DFT results

According to PBE, monoclinic HfO2 (P21/c) (-1% uniaxial strain along [010]) has a CBM effective mass of 1.69 m0.
According to PBEsol, TiZrC2 (Pmmn, No. 59) has an average volume per atom of 11 Å^3/atom.
At the PBE level, SnGeSi6 (P-42m) (at 1 GPa) shows a minimum optical phonon frequency ω_min at the Γ point (imaginary modes negative) of 77.88 cm⁻¹.
According to MACE-MPA-0 (machine-learned potential), Ti2Mo2CN (Pm, No. 6) has an average volume per atom of 12 Å^3/atom.
At the HSE06@PBE level, Li6ZnO4 (P42/nmc) (+1.5% biaxial strain in the (001) plane, other dimensions held) shows a theoretical direct band gap of 5.127 eV.
At the r2SCAN level, β-ZnNi (Pm-3m, No. 221) shows a formation energy per atom of -0.2 eV atom⁻¹.
At the PBE level, WMoN2 (Pmma) (+1.2% biaxial strain in the (010) plane) shows an average volume per atom of 10 Å^3/atom.
At the PBEsol level, Ni2PtGeSi2 (Pmm2, No. 25) (under an applied pressure of 4 GPa) shows a cell parameter a of 3.243 Å, a unit-cell edge length b of 3.244 Å, a c of 14.42 Å, a density ρ of 9.658 g/cm^3 and a mean nearest-neighbour (NN) spacing of 2.307 Å.